HSEsol gives InSc$_{2}$N (space group Cmcm) a near-Fermi-level density of states (DOS, window half-width ≈ 0.4 eV) of 0.448 states/eV per atom. r2SCAN+SOC gives the (110) Zn$_{2}$AuZr surface (space group Fm-3m) (9.0 Å film) (remark: doubtful) a near-Fermi-level density of states (DOS, window half-width ≈ 0.2 eV) of 0.458 states/eV per atom. DFT-HSE06 predicts that the (11-20) VTi$_{3}$C$_{2}$Sb$_{2}$ surface (space group P3m1) (4.8 Å film) (remark: doubtful: it includes the strain energy of another functional's geometry) has a surface energy per unit area of 1.83 J/m2. DFT-r2SCAN predicts that CaScTaIr$_{2}$ (space group I$\bar{4}$m2, #119) has an enthalpy of formation of -0.69 eV per atom.